Computed values

[r2SCAN on r2SCAN+rVV10 geometries] hydroxylated monoclinic HfO2(-111), with 2.3 terminal OH and 2.3 bridging OH per nm², surface O atom (bonded to 3 Hf, and to Hf of the adsorbate; 1.3 Å below the adsorbate-free surface's top heavy atom) beside the adsorbed product of the step O-Hf(NMe2)3* → O-HfH(NMe2)2* + MeN=CH2 (earlier: Hf(NMe2)4 binds at O-H and loses NMe2 as HNMe2), coverage 0.76 per nm² (remark: the product may have lower forms): Bader charge on O in the ground state = -1.36 e, net Bader charge of the core-ionized oxygen atom, core-hole charge included = -0.83 e